Calculated properties

## Sn3Ge6Se2S4Te3 (Cm)
PET-OMAD-S (machine-learned potential) results
shear modulus (Hill average): 21.10 GPa
Young's modulus (Hill average): 53.72 GPa
highest zone-centre vibration of the computed cell: 223.5 cm⁻¹
energy of mixing from SnGe2Se2Te and SnGe2S2Te in the P3m1 structure: 1.752 meV/atom
Poisson's ratio (Hill average): 0.273
longitudinal speed of sound in a polycrystal: 3.446 km/s

## HfZrS3Se (Pm)
PET-MAD-S 1.6+D3(BJ) (machine-learned potential) results
shear modulus (Hill average): 22.30 GPa
Young's modulus (Hill average): 55.13 GPa

## cubic aluminium nitride (F-43m)
revPBE results
shear modulus (Hill average): 116.7 GPa
Young's modulus (Hill average): 289.9 GPa
elastic constant C11: 274.3 GPa
elastic constant C12: 144.2 GPa
elastic constant C44: 172.4 GPa
Poisson's ratio (Hill average): 0.242
observed: AlN (P63mc): shear modulus 126 GPa (ceramic, hot-pressed), Poisson's ratio 0.25 (ceramic, hot-pressed); AlN (hexagonal, P63mc): Young's modulus 345 GPa

## ZrScAg5Hg (Amm2)
MACE-MPA-0 (machine-learned potential) results
shear modulus (Hill average): 29.62 GPa
Young's modulus (Hill average): 78.92 GPa
highest zone-centre vibration of the computed cell: 157.7 cm⁻¹
energy of mixing from ZrScHg6 and ZrScAg6 in the P-6m2 structure: -10.46 meV/atom
Poisson's ratio (Hill average): 0.332
longitudinal speed of sound in a polycrystal: 3.539 km/s

## GaAlNP (P3m1)
DFT (PBEsol) results
shear modulus (Hill average): 56.43 GPa
Young's modulus (Hill average): 145.5 GPa
elastic constant C11: 184.7 GPa
elastic constant C12: 71.53 GPa
elastic constant C13: 74.20 GPa
elastic constant C33: 229.7 GPa

## SrGeMoO6 (P312)
PET-OMat-S (machine-learned potential) results
shear modulus (Hill average): 41.60 GPa
Young's modulus (Hill average): 109.3 GPa
elastic constant C11: 216.4 GPa
elastic constant C12: 104.8 GPa
elastic constant C13: 48.16 GPa
elastic constant C33: 114.1 GPa

## In2AlAs2Sb (P3m1)
DFT (PBEsol) results
shear modulus (Hill average): 25.83 GPa
Young's modulus (Hill average): 66.84 GPa
elastic constant C11: 93.51 GPa
elastic constant C12: 37.86 GPa
elastic constant C13: 30.77 GPa
elastic constant C33: 100.8 GPa

## BaSrCd2 (Fm-3m)
PET-OMAD-S (machine-learned potential) results
shear modulus (Hill average): 14.36 GPa
Young's modulus (Hill average): 36.28 GPa
highest zone-centre vibration of the computed cell: 100.6 cm⁻¹
Poisson's ratio (Hill average): 0.263
longitudinal speed of sound in a polycrystal: 2.834 km/s
transverse speed of sound in a polycrystal: 1.607 km/s

## Ca6SiGeN2 (Fm-3m)
PET-OMat-S (machine-learned potential) results
shear modulus (Hill average): 38.47 GPa
Young's modulus (Hill average): 93.39 GPa
highest zone-centre vibration of the computed cell: 398.2 cm⁻¹
energy of mixing from Ca3GeN and Ca3SiN in the Pm-3m structure: 0.187 meV/atom
Poisson's ratio (Hill average): 0.214
longitudinal speed of sound in a polycrystal: 6.202 km/s

## ordered Mg0.5Zn0.5Ga0.5Al1.5O4 (R3m)
SevenNet-0 (machine-learned potential) results
shear modulus (Hill average): 82.90 GPa
Young's modulus (Hill average): 215.3 GPa
highest zone-centre vibration of the computed cell: 712.8 cm⁻¹
energy of mixing from Zn2GaAl3O8 and Mg2GaAl3O8 in the R-3m structure: -1.986 meV/atom

## CoCu (C2/m)
PET-OMat-S (machine-learned potential) results
shear modulus (Hill average): 65.56 GPa
Young's modulus (Hill average): 174.1 GPa

## ordered CdSe0.75S0.25 (P-43m)
PET-MAD-S 1.6 (machine-learned potential) results
shear modulus (Hill average): 15.22 GPa
Young's modulus (Hill average): 41.53 GPa
energy of mixing from CdSe and CdS in the F-43m structure: 3.531 meV/atom
Poisson's ratio (Hill average): 0.364
longitudinal speed of sound in a polycrystal: 3.656 km/s
transverse speed of sound in a polycrystal: 1.688 km/s

## ordered Ta0.25Nb0.75 (Fm-3m)
PET-OMAD-S (machine-learned potential) results
shear modulus (Hill average): 20.84 GPa
Young's modulus (Hill average): 59.81 GPa
highest zone-centre vibration of the computed cell: 206.2 cm⁻¹
energy of mixing from Ta and Nb in the Im-3m structure: 4.155 meV/atom
Poisson's ratio (Hill average): 0.435
longitudinal speed of sound in a polycrystal: 4.087 km/s

## Mg3ZnHg2O6 (C2)
MACE-MPA-0 (machine-learned potential) results
shear modulus (Hill average): 30.62 GPa
Young's modulus (Hill average): 83.02 GPa
highest zone-centre vibration of the computed cell: 498.5 cm⁻¹
energy of mixing from MgZnO2 and MgHgO2 in the P-4m2 structure: 7.865 meV/atom

## GeSb2STe3 (R3m)
DFT-LDA results
shear modulus (Hill average): 28.86 GPa
Young's modulus (Hill average): 71.76 GPa
elastic constant C11: 94.36 GPa
elastic constant C12: 26.66 GPa
elastic constant C13: 31.25 GPa
elastic constant C33: 59.77 GPa

## CuZnO2 (P3m1)
MACE-MPA-0 (machine-learned potential) results
shear modulus (Hill average): 23.15 GPa
Young's modulus (Hill average): 65.45 GPa
elastic constant C11: 164.2 GPa
elastic constant C12: 123.4 GPa
elastic constant C13: 96.84 GPa
elastic constant C33: 173.1 GPa